DFT results

Q: What does rev-vdW-DF2 give for CH2CH2OH adsorbed on F-precovered Mo(110) with 10.7 F atoms per nm² (1.12 nm² cell) (remark: this method missed its lab check on clean surfaces; the layer has a lower arrangement that the search missed)?
A: The E_form (ref. CH4(g), H2O(g), H2(g)) is 0.87 eV and the ΔE_ads relative to the clean surface (positive = weaker adsorption) is -0.03 eV.

Task: estimate the r2SCAN+rVV10//rev-vdW-DF2 result for the BN(C(CH3)(NCH3))(CH3) surface species on ruthenium (0001) (remark: the same calculation in rev-vdW-DF2 missed its lab check).
Answer: reaction energy of formation from gaseous BH3, NH3, CH4 and H2 1.05 eV